First-principles data

[HISS] HfO2 in Pca21, Ta on Hf's site, net spin 2 μB at charge -1 and 1 μB at charge -2 (remark: one charge is never the lowest (negative U); from an extrapolated curve; such barriers missed their lab check, and real ones can be far lower): classical capture barrier from the configuration-coordinate curves (electron capture at charge -1) = 0.31 eV, Marcus capture barrier (electron capture at charge -1) = 0.17 eV